Computed values

Within PBEsol, the band of the O-H stretch of OH bonded to Si (one mode per cell) at the reacting site after the step O-H* + O-SiMe2(NMe2)* → (O)2SiMe2* + HNMe2 (earlier: SiMe2(NMe2)2 binds at O-H and loses NMe2 as HNMe2) on amorphous SiO2 with 4.1 OH per nm² (1.5 nm² cell) (remark: not checked against measurements; one small patch, and a learned potential made the glass; the product may have lower forms; rough, from few k-points) is found to have an IR band intensity per simulation cell (sum over both field directions parallel to the surface) of 160 km/mol.
The band of the scissor of NH2 bonded to Si (7 modes per cell) at the reacting site before the step N-H* + MoF6 → N-MoF5* + HF on β-Si3N4(0001) with 6.0 NH2 and 6.0 NH per nm² (1.5 nm² cell) was studied in PBEsol (remark: not checked against measurements), where its integrated IR absorption intensity per cell, polarised along the surface normal equals 210 km/mol.
The band of the symmetric C-H stretch of CH3 bonded to N (mixed with the C-H stretch of CH2 bonded to C and N; the higher in wavenumber of 2 such; one mode per cell) at the reacting site after the step Ge-H* + Hf(NEtMe)4 → Ge-Hf(NEtMe)3* + HNEtMe on Ge(100)-(2×1), with one H on each dimer atom (1.3 nm² cell) was studied in r2SCAN+rVV10 (remark: not checked against measurements; this method's intensities are noisy on Si and Ge, and weak ones by twofold or more; the product may have lower forms), where its integrated IR absorption intensity per cell, polarised along the surface normal equals 0.0 km/mol.
The band of the O-H stretch of OH bonded to two In (one mode per cell) at the reacting site before the step O-H* + HfCl4 → O-HfCl3* + HCl on hydroxylated bixbyite In2O3(111), with 3.4 bridging OH per nm² (1.8 nm² cell) was studied in r2SCAN+rVV10 (remark: not checked against measurements), where its integrated IR absorption intensity per cell, polarised along the surface normal equals 12 km/mol.
Within PBEsol, the band of the O-H stretch of OH bonded to two Zr (one mode per cell) at the reacting site before the step O-H* + SiMe3(NMe2) → O-SiMe3* + HNMe2 on hydroxylated (-111)-oriented monoclinic ZrO2 surface with 4.5 × 10¹⁴ bridging OH/cm² (1.3 nm² cell) (remark: not checked against measurements; rough, from few k-points) is found to have an IR band intensity per simulation cell (sum over both field directions parallel to the surface) of 29 km/mol.
The band of the umbrella of CH3 bonded to O (3 modes per cell) at the reacting site after the step O-H* + Hf(OMe)4 → O-Hf(OMe)3* + MeOH on hydroxyl-terminated monoclinic HfO2(-111) with 2.3 terminal and 2.3 bridged OH per nm² (1.3 nm² cell) was studied in rev-vdW-DF2 (remark: not checked against measurements; the product may have lower forms), where its integrated IR absorption intensity per cell, polarised along the surface normal equals 2.2 km/mol.
The band of the wag of NH2 bonded to Al (one mode per cell) at the reacting site after the step N-H* + Hf(NMe2)4 → N-Hf(NMe2)3* + HNMe2 on (NH2 + H)/AlN(10-10) at full coverage (one NH2 atop each surface Al, one H atop each surface N) (0.9 nm² cell) was studied in PBEsol (remark: not checked against measurements; the product may have lower forms; less sure, as it couples to atoms that were held; rough, from few k-points), where its IR band intensity per simulation cell (sum over both field directions parallel to the surface) equals 160 km/mol.
Within PBEsol, the band of the antisymmetric Si-H stretch of SiH2 bonded to C and Ge (one mode per cell) at the reacting site after the step SiH3CH3(g) → SiH2CH3* + H* (at neighbouring atoms of two dimers in one row (bare Si and bare Ge)) on adsorbate-free Si(001)-(2x1) (2.4 nm² cell) (remark: not checked against measurements; the product may have lower forms) is found to have an integrated IR absorption intensity per cell, polarised along the surface normal of 1.7 km/mol.
Within rev-vdW-DF2, the band of the O-H stretch of hydrogen-bonded OH bonded to Ta (one mode per cell) on amorphous Ta2O5 with a surface OH density of 4.7 nm⁻² (1.3 nm² cell) (remark: not checked against measurements; one small patch, and a learned potential made the glass) is found to have an integrated IR absorption intensity per cell, polarised along the surface normal of 0.6 km/mol.
Within PBEsol, the band of the bend of NH bonded to two Si (mixed with the antisymmetric Si-N stretch of NH bonded to two Si; 4 modes per cell) on amorphous Si2N2O surface terminated with 1.7 NH2, 3.4 OH and 3.4 NH groups per nm² (1.2 nm² cell) (remark: not checked against measurements; one small patch, and a learned potential made the glass; rough, from few k-points) is found to have an IR band intensity per simulation cell (sum over both field directions parallel to the surface) of 1400 km/mol.
Within rev-vdW-DF2, the band of the Mo-Cl stretch of Cl bonded to Mo (2 modes per cell) at the reacting site after the step O-H* + MoCl5 → O-MoCl4* + HCl on (0001)-oriented α-Al2O3 with a hydroxylated surface (15.3 bridging OH sites/nm²) (1.4 nm² cell) (remark: not checked against measurements; the product may have lower forms; less sure, as it couples to atoms that were held) is found to have an integrated IR absorption intensity per cell, polarised along the surface normal of 23 km/mol.
The band of the rock of CH2 bonded to C and S (mixed with the rock of CH3 bonded to C; one mode per cell) at the reacting site after the step EtSH → SEt* + H* (EtSH dissociates at a bond to H) on clean Mo(110) (1.1 nm² cell) was studied in rev-vdW-DF2 (remark: not checked against measurements; the product may have lower forms), where its integrated IR absorption intensity per cell, polarised along the surface normal equals 0.0 km/mol.